| Crystal | Space group | Case | Functional | Remark | Mean outward shift of the defect site's first shell of neighbours [Å] | Largest shift of a host atom [Å] |
|---|---|---|---|---|---|---|
| Sr3In8Sn3 | C2/m | neutral In vacancy (5-fold site), 28-atom cell | DFT-PBEsol | - | -0.584 | 1.343 |
| InGaAl2N4 | P-42c | neutral Ga vacancy, 32-atom cell | DFT (r2SCAN) | - | 0.351 | 0.354 |
| AgBa₂O₆I | No. 148 | neutral barium-site vacancy (V(Ba)), 40-atom cell | DFT (r2SCAN) | - | 0.179 | 0.318 |
| NiCo₂Fe₄Mn | No. 139 | neutral manganese antisite on the nickel site (Mn(Ni)), 32-atom cell | DFT (r2SCAN) | - | 0.020 | 0.028 |
| Al₂Ga₃Sc₃N₈ | No. 81 | neutral gallium antisite on the scandium site (Ga(Sc)) (site 2 of 2), 32-atom cell | DFT (r2SCAN) | - | -0.087 | 0.093 |
| ordered Sc₀.₂₅Al₀.₇₅N | No. 38 | neutral aluminum-site vacancy (V(Al)) (site 1 of 2), 64-atom cell | hybrid DFT (HSE06) | - | 0.283 | 0.410 |
| Ga₃Co₂Mn | No. 123 | neutral manganese-site vacancy (V(Mn)), 24-atom cell | DFT (r2SCAN) | doubtful | -0.026 | 0.043 |
| NaBe4As3 | R-3m | neutral As vacancy (4-fold site), 32-atom cell | DFT (r2SCAN) | - | -0.186 | 1.238 |
| NiTiBaP₂ | No. 119 | neutral titanium antisite on the nickel site (Ti(Ni)), 25-atom cell | DFT (r2SCAN) | - | 0.099 | 0.102 |
| AlSc₄YN₆ | No. 6 | neutral nitrogen-site vacancy (V(N)) (next to 1 Al and 5 Sc), 24-atom cell | DFT (r2SCAN) | - | 0.084 | 0.297 |
| Ni₂TiHfSi₂ | No. 31 | neutral hafnium-site vacancy (V(Hf)), 24-atom cell | DFT (r2SCAN) | - | -0.034 | 0.197 |
| CdAl4P4Se | R3m | neutral Al vacancy (site 4 of 4), 40-atom cell | DFT (r2SCAN) | - | 0.177 | 0.285 |
| Zr₃Hf₃CN₅ | No. 25 | neutral nitrogen-site vacancy (V(N)) (site 4 of 5), 24-atom cell | DFT (r2SCAN) | - | 0.052 | 0.057 |
| Nb2CuCS2 | P3m1 | neutral Cu-on-Nb antisite (3-fold site), 24-atom cell | DFT (r2SCAN) | - | -0.007 | 0.157 |
| BiSn₅Cu₅Au | No. 1 | neutral copper-site vacancy (V(Cu)) (site 3 of 5), 24-atom cell | DFT (r2SCAN) | - | -0.043 | 0.093 |
| AuK₂Br₄ | No. 123 | neutral bromine antisite on the gold site (Br(Au)), 28-atom cell | DFT (r2SCAN) | - | 0.733 | 0.733 |